orthorhombic RaSi<sub>6</sub>N<sub>8</sub> (space group Imm2)
functional: r2SCAN
effective mass of electrons along the crystallographic a axis: 1.0 m₀
effective electron mass in the b direction: 1.2 m₀
effective mass of electrons along the crystallographic c axis: 1.8 m₀

monoclinic RuScSr<sub>2</sub>O<sub>6</sub> (space group C2/m)
functional: r2SCAN
effective mass of electrons normal to the (100) plane: 0.52 m₀
effective mass of electrons along the crystallographic c axis: 1.0 m₀
effective electron mass in the b direction: 1.0 m₀